Computed values

formula & symmetry & functional & density of electronic states g(E) within roughly 0.4 eV on either side of the Fermi level [states/eV per atom] \\
\hline
monoclinic Pd8AuIn2 & C2/m, monoclinic & vdW-DF-cx & 0.629 \\